{"compound": "BN", "space_group": "F-43m, No. 216", "system": "+2.4% shear, axes [110] and [001]", "method": "PBEsol", "median energy of optical excitations [eV]": 12.16, "strain energy per atom [meV atom⁻¹]": 4.820, "shear stress σs [GPa]": 10.96}
{"compound": "La6As2SbBi3", "space_group": "C2/m, No. 12", "system": "(010) in-plane biaxial strain of -1%", "method": "r2SCAN", "longest Bi bond length in the first coordination shell [angstrom]": 3.325, "strain perpendicular to the (010) plane [%]": 0.739}
{"compound": "Mg6CuGa2", "space_group": "P-62m, No. 189", "method": "MS1", "electronic density of states near the Fermi level (within about 0.2 eV) [states/eV per atom]": 0.379}
{"compound": "Cu6CoNi", "space_group": "P-6m2, No. 187", "method": "r2SCAN", "magnetic moment per atom [μ_B/atom]": 0.24}